{"compound": "trigonal ScPdGe", "space_group": "P31m", "system": "As(Ge) (next to 6 Pd and 3 Sc), 1 in every 9 substituted", "method": "r²SCAN", "density of states within about 0.4 eV of the Fermi level [states/eV per atom]": 0.513}
{"compound": "LaZrGe", "space_group": "I4/mmm", "method": "GGA-PBEsol", "density of states within about 0.4 eV of the Fermi level [states/eV per atom]": 1.195}
{"compound": "tetragonal Pt5AgZn4", "space_group": "P4/mmm", "system": "neutral Ag(Pt) (site 3 of 3), simulation box of 40 atoms", "method": "r²SCAN", "density of states within about 0.4 eV of the Fermi level [states/eV per atom]": 0.237}
{"compound": "Sc4ZrCu5", "space_group": "P4/mmm", "method": "r2SCAN+rVV10", "remark": "doubtful: it includes the strain energy of another functional's geometry", "formation energy [eV/atom]": -0.24}
{"compound": "Hf4SnC2Bi", "space_group": "P-6m2", "method": "vdW-DF3-opt2", "remark": "doubtful", "density of states within about 0.4 eV of the Fermi level [states/eV per atom]": 0.398}
{"compound": "ScMoO2", "space_group": "R-3m", "system": "(10-10) surface, 3.5 Å film", "method": "GGA-PBEsol", "surface energy [J/m2]": 1.55}
{"compound": "monoclinic SnPtO4", "space_group": "P2/m", "system": "neutral Sn(Pt), 24-atom supercell, referenced to the pure elements", "method": "HSE", "remark": "doubtful: it includes the strain energy of another functional's geometry", "formation energy [eV]": -3.70}
{"compound": "orthorhombic distrontium cuprate", "space_group": "Immm", "system": "P(O) (next to 2 Cu), 1 in every 15 substituted", "method": "HSE", "remark": "doubtful: the cells may be in different spin or electronic states, so their differences needn't come from the stated change", "substitution energy [eV]": 4.96}